layered hexagonal AlN co-doped with 8.33 cat% Mg and 8.33 cat% Hf, held flat, Al₄₀Mg₄Hf₄N₄₈ SQS supercell, one configuration, coherent with wurtzite (0001) at +3% biaxial strain; r²SCAN+rVV10; effective coordination number around Al 4.1; average bond length of Al 1.907 Å; effective coordination number around Mg 4.6; average bond length of Mg 2.047 Å; effective coordination number around Hf 4.6; average bond length of Hf 2.049 Å